## Y2C3N6 [C2/m]
r2SCAN results
bulk modulus: 110 GPa

## NiCo3La2 [R-3m]
PBEsol results
bulk modulus: 112 GPa

## TaRu2RhAl2 [P4mm]
PBEsol results
bulk modulus: 219 GPa

## FrRb2I2Br [Cm]
PET-MAD-S 1.6 (machine-learned potential) results
bulk modulus: 9 GPa

## RhIr6Ti [Fm-3m]
PET-OMat-S (machine-learned potential) results
bulk modulus: 299 GPa

## BaPbS2 [Pm]
PET-MAD-S 1.6 (machine-learned potential) results
bulk modulus: 35 GPa

## Au2ScLuO6 [P2/m]
SevenNet-0 (machine-learned potential) results
bulk modulus: 120 GPa

## In2AgSbTe2 [I-4m2]
PET-OMAD-S (machine-learned potential) results
bulk modulus: 39 GPa

## Al5Co [Pmmm]
PBEsol results
bulk modulus: 111 GPa

## Pb2Pt [Fm-3m]
PET-MAD-S 1.6 (machine-learned potential) results
bulk modulus: 70 GPa

## Sr2ScAg3 [P4/mmm]
HSEsol results
bulk modulus: 43 GPa

## InMoTiC [P63mc]
PBEsol results
bulk modulus: 167 GPa

## Mg2PtAg [P4/mmm]
PET-OMAD-S (machine-learned potential) results
bulk modulus: 87 GPa

## antiperovskite Sr3SnO [Pm-3m]
r2SCAN results
bulk modulus: 49 GPa

## Rb4RuO4 [C2/m]
MACE-MPA-0 (machine-learned potential) results
bulk modulus: 26 GPa

## ZnV2N [R-3m]
PBEsol results
bulk modulus: 184 GPa